DFT results

At the LDA level, the (001) surface of CoNiSi4 (space group C2/m) (6.4 Å film) shows a density of states within about 0.2 eV of the Fermi level of 0.418 states/eV per atom.
At the HSE level, the (001) facet of Cd$_{3}$SSe$_{2}$ (space group Immm, #71) (17.7 Å film) shows a calculated band gap of 0.23 eV.
According to MACE-MPA-0 (machine-learned potential), Cd4S3O (space group Pm-3m) has a volume of 19.0 Å³/atom.
According to GGA-PBE, Zr$_{3}$Si$_{3}$N$_{8}$ (space group Pm, #6) (remark: doubtful) has a hole mass (harmonic mean over directions) of 1.710 m_e.
At the GGA-PBE level, a gallium substitutional on aluminum (Ga$_{\mathrm{Al}}$) (site 3 of 5) in ordered W$_{0.5}$Mo$_{0.5}$Al$_{5}$ (space group P312, #149) (1 in 30) shows a substitution energy of 0.29 eV.
According to GGA-PBE, the (111) facet of Fe$_{3}$Si (space group Pm$\bar{3}$m, #221) (8.3 Å film) has a surface energy of 1.85 J/m2.
At the SCAN level, the (11$\bar{2}$0) facet of CuPt-ordered GaP$_{0.5}$As$_{0.5}$ (8.0 Å film) (remark: doubtful: it includes the strain energy of another functional's geometry) shows a surface energy of 0.78 J/m2.
According to r²SCAN, InGaPAs (space group P3m1) has a calculated band gap of 0.29 eV.
According to PET-OMat-S (machine-learned potential), a neutral tellurium-on-antimony antisite defect (Te$_{\mathrm{Sb}}$) in a sheet of BiSbSeTe$_{2}$ (20-atom cell, from the pure elements) has a defect formation energy of 1.00 eV.
According to GGA-PBEsol, the (001) facet of C54 TiSi$_{2}$ (space group Fddd, #70) (10.6 Å film) has a work function of 3.75 eV. As measured, TiSi2 (Fddd) has a work function of 3.95 eV.
According to RPBE, AlInN2 (space group P3m1) (remark: doubtful: it includes the strain energy of another functional's geometry) has an energy of mixing from AlN and InN in the P63mc structure of 135.9 meV/atom.
According to r²SCAN, Ba$_{2}$LaTaO$_{6}$ (space group Pm, #6) has a calculated widest gap near the Fermi level of 3.476 eV and a calculated gap between filled and empty levels of 3.476 eV.
According to LDA+U, NiP$_{2}$O$_{6}$ (space group C2/c, #15) has a calculated widest gap near the Fermi level of 3.468 eV and a calculated gap between filled and empty levels of 3.468 eV.
At the r²SCAN level, ZrHf$_{2}$CN$_{2}$ (space group C2, #5) shows an energy of formation of -1.70 eV/atom.
At the PBE+U level, Cs2MnTe2 (space group C2/c) shows a largest spin moment on one atom of 4.519 μB.
At the revPBE level, a neutral native copper interstitial (Cu$_{\mathrm{i}}$) in delafossite CuInO$_{2}$ (under -2% of biaxial strain in the (0001) plane, 28-atom cell) shows a calculated gap between filled and empty levels of 0.000 eV.
At the LDA level, the (11$\bar{2}$0) facet of PtCuAl$_{3}$ (space group P3m1, #156) (6.4 Å film) shows a work function of 4.68 eV.
At the GGA-PBE level, the (010) facet of PtPdSe$_{4}$ (space group P2$_{1}$/c, #14) (11.8 Å film) (remark: doubtful: it includes the strain energy of another functional's geometry) shows a surface energy of 0.52 J/m2.
At the rigid-ion Morse (force field) level, the (010) facet of Zn$_{2}$SnO$_{4}$ (space group Pbam, #55) (14.6 Å film) shows a surface energy of 0.94 J/m2.
According to GGA-PBEsol, the (010) facet of WIrO$_{4}$ (space group Cmmm, #65) (13.4 Å film) has a surface energy of 1.02 J/m2.
According to r²SCAN, a neutral Y-on-Hf antisite (next to 2 Co) in Y3Hf3CoHg2 (space group Amm2) (27-atom cell) has a density of states within about 0.4 eV of the Fermi level of 1.019 states/eV per atom.
According to GGA-PBE, Ni$_{2}$GaAs (space group Pmc2$_{1}$, #26) has a lattice constant a of 3.568 Å, a lattice constant b of 5.793 Å, a lattice constant c of 5.357 Å, a density of 7.860 g/cm³, a mean distance to the nearest neighbour of 2.362 Å and a shortest distance between two atoms of 2.327 Å.
At the PBE+D3(BJ) level, an ultrathin sheet of NbWN2I2 (space group Cm) (2-layer slab) shows a cleavage energy of 0.75 J/m2.
According to GGA-PBEsol, a neutral copper-on-scandium antisite defect (Cu$_{\mathrm{Sc}}$) in ScCuSi (space group P31m, #157) (27-atom cell) has a mean outward shift of the defect site's first shell of neighbours of -0.037 Å and a largest shift of a host atom of 0.205 Å.